Simulation summary

Within DFT (PBE), Cs6OBr3Cl (space group R-3c) is found to have an average electron effective mass of 0.37 m_e.

CsCl-type MgPd (space group Pm-3m) was studied in r2SCAN meta-GGA, where its D(E) averaged from about 0.4 eV below to about 0.4 eV above E$_{F}$ equals 0.354 states/eV per atom.